First-principles data

Task: estimate the HSE06 result for interstitial O near the interface of amorphous Al2O3 on amorphous InGa3Zn2O8 (6.4 Å into the amorphous InGa3Zn2O8 from interface 2, bonded to 1 O at charge +2, bonded to 1 Ga + 2 In + 1 Zn at charge -2) (remark: one site in one model; shallow levels aren't counted; the defect moves or rebonds away from this site).
Answer: equilibrium trap charge state with EF at Ev of a-InGa3Zn2O8 2 e and stable charge q with the Fermi energy at the amorphous InGa3Zn2O8 conduction-band edge -2 e

Q: What does HISS give for an O-vacancy defect with NH added, near the a-HfO2/a-InGa3Zn2O8 heterointerface (z = 0.2 Å into amorphous HfO2, with z = 0 at interface 1) (remark: one site in one model; shallow levels aren't counted; the passivant doesn't stay bonded at the defect; includes a wider rearrangement of the stack)?
A: The equilibrium trap charge state with EF at Ev of a-InGa3Zn2O8 is 4 e and the stable charge q with the Fermi energy at the amorphous InGa3Zn2O8 conduction-band edge is 0.00 e.